- amorphous Si₃N₄ with surface densities of 4.3 NH₂ and 4.3 NH per nm², reaction N-H* + HfCp(NMe2)3 → N-Hf(C5H5)(NMe2)2* + HNMe2 (HfCp(NMe2)3 = (cyclopentadienyl)tris(dimethylamido)hafnium) at a full inhibitor layer of 1,2,4-triazole (bound by triazole + NH2* → C2H2N3* + NH3; 3.4 per nm²), less one molecule per cell,, A = 1.16 nm² per cell: r²SCAN+rVV10 (remark: an unconfirmed saddle; one patch of a glass that a learned potential made; the slab has a lower form) Bader atomic charge of the H atom taking part in the reaction, at the transition state 0.40 e, Bader atomic charge of the Hf atom taking part in the reaction, at the transition state 2.35 e